At the GFN1-xTB (tight binding) level, Ge1 N8 Si5 in Pm (-2% isotropic strain within the (010) plane) shows a theoretical VBM–CBM gap of 4.35 eV. According to MACE-MPA-0 (machine-learned potential), NiCr2O4 in Fd-3m (-2.25% uniaxial strain along [001], other dimensions held) has an energy difference ΔE with respect to the unstrained lattice of 4.999 meV atom⁻¹ and an axial stress under uniaxial loading (tensile positive) of -6.632 GPa. At the TPSS level, Si5 Sn1 in P3m1 (-1.2% isotropic strain within the (0001) plane) shows a theoretical VBM–CBM gap of 0.00 eV. According to TPSS, As1 K1 Mg1 in P63mc (remark: doubtful: it includes the strain energy of another functional's geometry) has a formation energy from the elements of -0.53 eV per atom. At the PBEsol level, Ta5TiC6 in C2/m (+2.4% biaxial strain in the (001) plane) shows a V/N of 11.2 Å³ per atom. According to PBEsol, PtAl4 in Ccce has a density of states N(E) averaged over approximately E_F ± 0.2 eV of 0.327 states/eV per atom. At the PET-OMAD-S (machine-learned potential) level, HfZr2NbN4 in Cmmm (+1.5% biaxial strain in the (001) plane) shows a V/N of 11.6 Å³ per atom. At the WC level, Ge1 O4 Ti1 in P312 (-1% isotropic strain within the (0001) plane) shows a theoretical VBM–CBM gap of 3.95 eV. According to PBEsol, Nb1 P1 in I41md (+0.8% isotropic strain within the (001) plane) has a V/N of 15.7 Å³ per atom. According to PBE+D3(BJ), In1 Sb1 Te3 in R3m (uniaxially strained by +2% along [11-20], zero transverse strain) has an energy difference ΔE with respect to the unstrained lattice of 2.334 meV atom⁻¹ and an axial stress under uniaxial loading (tensile positive) of 1.224 GPa. At the PBEsol level, Pd3Nb2Se8 in Pbam (-1% biaxial strain in the (001) plane) shows a m_e* of 0.53 m0. At the rSCAN level, Ba2 O6 Sn1 Ti1 in I4/mmm (lattice fixed to that of Pb2SnTiO6) shows a theoretical smallest direct gap of 3.582 eV.